First-principles data

ZnHg₃P₈ [C2/m], -0.75% biaxial strain in the (100) plane
functional: DFT (LDA)
calculated Eg: 0.00 eV

SnSe [P6₃/mmc], on the lattice of SnS
functional: DFT (LDA)
electronic density of states near the Fermi level (within about 0.2 eV): 0.268 states/eV per atom
avg. Fermi velocity vF: 7.843 10⁵ m/s

Fe5Co6Ga [Cmmm], +2.25% shear strain between [001] and [010]
functional: HSEsol
electronic density of states near the Fermi level (within about 0.4 eV): 0.134 states/eV per atom
DOS spin polarization near EF: 80.17 %
highest spin moment of any atom: 3.239 μ_B

Pt7Ni [Fm-3m], -3% uniaxial strain along [111], other dimensions held
functional: PBEsol+DMFT
calculated Eg: 0.00 eV